Calculated properties

| Crystal | System | Method | Remark | Result |
|---|---|---|---|---|
| solid Fe(C14H15)(C5Me5) (C14H15 has SMILES Cc1c2c(c(C)[c-]3cccc13)CCC2) | P-1 molecular crystal with 2 formula units in the primitive unit cell | PBE0-D4//rev-vdW-DF2 | the same calculation in rev-vdW-DF2 missed its lab check on differences between like compounds; melting and decomposition are ignored; this method overstates metal-organics' vapor pressures, on average over tenfold | common logarithm of the equilibrium vapor pressure in Pa at 25 °C -2.0; common logarithm of the equilibrium vapor pressure in Pa at 125 °C 2.9; common logarithm of the equilibrium vapor pressure in Pa at 175 °C 4.5; common logarithm of the equilibrium vapor pressure in Pa at 225 °C 5.7; sublimation temperature T_sub at a vapour pressure of 1 mmHg 379 K |
| Bi(O2CCF3)3 (solid) | molecules joined by long bonds, space group P21/c, 4 formula units per primitive cell | r2SCAN-D4//rev-vdW-DF2 | the same calculation in rev-vdW-DF2 missed its lab check on differences between like compounds; melting and decomposition are ignored; this method overstates metal-organics' vapor pressures, on average over tenfold; a very soft mode may overstate the entropy and pressure | common logarithm of the equilibrium vapor pressure in Pa at 25 °C -9.6; common logarithm of the equilibrium vapor pressure in Pa at 175 °C -0.3; common logarithm of the equilibrium vapor pressure in Pa at 225 °C 1.5; common logarithm of the equilibrium vapor pressure in Pa at 275 °C 3.0; sublimation temperature T_sub at a vapour pressure of 1 mmHg 519 K |
| solid HgI2 | layered structure, space group P42/nmc, 2 formula units per primitive cell | PBE0-D4//rev-vdW-DF2 | the same calculation in rev-vdW-DF2 missed its lab check on differences between like compounds; melting and decomposition are ignored; the volume may be wrong, to judge by measurements | common logarithm of the equilibrium vapor pressure in Pa at 25 °C -4.1; common logarithm of the equilibrium vapor pressure in Pa at 100 °C -0.7; common logarithm of the equilibrium vapor pressure in Pa at 150 °C 0.9; common logarithm of the equilibrium vapor pressure in Pa at 200 °C 2.2; sublimation temperature T_sub at a vapour pressure of 1 mmHg 471 K |
| solid Cu3(C5HF6N2)3 (C5HF6N2 has SMILES FC(F)(F)c1cc(C(F)(F)F)[n-]n1) | molecular crystal, space group P-1, 2 formula units per primitive cell | r2SCAN-D4//rev-vdW-DF2 | the same calculation in rev-vdW-DF2 missed its lab check on differences between like compounds; melting and decomposition are ignored; this method overstates metal-organics' vapor pressures, on average over tenfold; a very soft mode may overstate the entropy and pressure | common logarithm of the equilibrium vapor pressure in Pa at 125 °C -1.4; common logarithm of the equilibrium vapor pressure in Pa at 175 °C 1.0; common logarithm of the equilibrium vapor pressure in Pa at 225 °C 2.8 |
| solid Ga(C7H14NOS)3 (C7H14NOS has SMILES CC(C)N(C(=O)[S-])C(C)C) | P-1 molecular solid, 2 f.u. in each primitive cell, hypothetical packing borrowed from the analogous indium compound | PBE0-D4//rev-vdW-DF2 | the same calculation in rev-vdW-DF2 missed its lab check on differences between like compounds; melting and decomposition are ignored; this method overstates metal-organics' vapor pressures, on average over tenfold; the molecule's bonding changes as it leaves the crystal | common logarithm of the equilibrium vapor pressure in Pa at 25 °C -5.1; common logarithm of the equilibrium vapor pressure in Pa at 175 °C 3.5; common logarithm of the equilibrium vapor pressure in Pa at 225 °C 5.1; common logarithm of the equilibrium vapor pressure in Pa at 275 °C 6.5; sublimation temperature T_sub at a vapour pressure of 1 mmHg 415 K |
| solid Mg(C2H12B2N)2(dme) (C2H12B2N has SMILES [BH3-][N+]([BH3-])(C)C) | C2/c molecular crystal with 4 formula units in the primitive unit cell | rev-vdW-DF2 | this method missed its lab check on differences between like compounds; melting and decomposition are ignored; this method overstates metal-organics' vapor pressures, on average over tenfold; this functional's sublimation energies depend on the pseudopotentials | common logarithm of the equilibrium vapor pressure in Pa at 25 °C -6.1; common logarithm of the equilibrium vapor pressure in Pa at 150 °C 0.5; common logarithm of the equilibrium vapor pressure in Pa at 200 °C 2.1; common logarithm of the equilibrium vapor pressure in Pa at 250 °C 3.5; sublimation temperature T_sub at a vapour pressure of 1 mmHg 472 K |
| solid Al2(C12H18N2O2)(Me)4 (C12H18N2O2 has SMILES CC([O-])=CC(C)=NCCN=C(C)C=C(C)[O-]) | molecular crystal in the P-1 structure, primitive cell of 1 formula unit | r2SCAN-D4//rev-vdW-DF2 | the same calculation in rev-vdW-DF2 missed its lab check on differences between like compounds; melting and decomposition are ignored; this method overstates metal-organics' vapor pressures, on average over tenfold; a very soft mode may overstate the entropy and pressure | common logarithm of the equilibrium vapor pressure in Pa at 150 °C 2.1; common logarithm of the equilibrium vapor pressure in Pa at 200 °C 4.0; common logarithm of the equilibrium vapor pressure in Pa at 250 °C 5.5 |
| Os(CO)4Cl2 (solid) | C2/c molecular crystal with 2 formula units in the primitive unit cell | r2SCAN+rVV10//rev-vdW-DF2 | the same calculation in rev-vdW-DF2 missed its lab check on differences between like compounds; melting and decomposition are ignored | common logarithm of the equilibrium vapor pressure in Pa at 0 °C -3.0; common logarithm of the equilibrium vapor pressure in Pa at 25 °C -1.5; common logarithm of the equilibrium vapor pressure in Pa at 50 °C -0.1; common logarithm of the equilibrium vapor pressure in Pa at 100 °C 2.0; sublimation temperature T_sub at a vapour pressure of 1 mmHg 377 K |
| solid Co(C7H10N2)2(C8H5F3NO)2 (C7H10N2 has SMILES CN(C)c1ccncc1, C8H5F3NO has SMILES [O-]C(=Cc1ccccn1)C(F)(F)F) | molecular crystal, space group P-1, 1 formula unit per primitive cell | rev-vdW-DF2 | this method missed its lab check on differences between like compounds; melting and decomposition are ignored; this method overstates metal-organics' vapor pressures, on average over tenfold; a free molecule has an imaginary mode; a very soft mode may overstate the entropy and pressure; this functional's sublimation energies depend on the pseudopotentials | common logarithm of the equilibrium vapor pressure in Pa at 25 °C -17.1; common logarithm of the equilibrium vapor pressure in Pa at 275 °C 0.6; common logarithm of the equilibrium vapor pressure in Pa at 325 °C 2.3; common logarithm of the equilibrium vapor pressure in Pa at 375 °C 3.8; sublimation temperature T_sub at a vapour pressure of 1 mmHg 591 K |
| solid V2(OiPr)8 | molecular crystal, space group P-1, 1 formula unit per primitive cell | PBE0-D4//rev-vdW-DF2 | the same calculation in rev-vdW-DF2 missed its lab check on differences between like compounds; melting and decomposition are ignored; this method overstates metal-organics' vapor pressures, on average over tenfold | common logarithm of the equilibrium vapor pressure in Pa at 0 °C 1.4; common logarithm of the equilibrium vapor pressure in Pa at 25 °C 3.0; common logarithm of the equilibrium vapor pressure in Pa at 50 °C 4.4; common logarithm of the equilibrium vapor pressure in Pa at 100 °C 6.6; sublimation temperature T_sub at a vapour pressure of 1 mmHg 284 K |
| solid Hf(C15H39N4Si3)(NHtBu) (C15H39N4Si3 has SMILES C[Si](C)(C)[N-]CCN(CC[N-][Si](C)(C)C)CC[N-][Si](C)(C)C) | molecular crystal, space group Cc, 2 formula units per primitive cell, hypothetical packing copied from the Zr analogue, an ordered model of a disordered crystal | rev-vdW-DF2 | this method missed its lab check on differences between like compounds; melting and decomposition are ignored; this method overstates metal-organics' vapor pressures, on average over tenfold; this functional's sublimation energies depend on the pseudopotentials | common logarithm of the equilibrium vapor pressure in Pa at 25 °C -6.7; common logarithm of the equilibrium vapor pressure in Pa at 150 °C 0.4; common logarithm of the equilibrium vapor pressure in Pa at 200 °C 2.2; common logarithm of the equilibrium vapor pressure in Pa at 250 °C 3.6; sublimation temperature T_sub at a vapour pressure of 1 mmHg 471 K |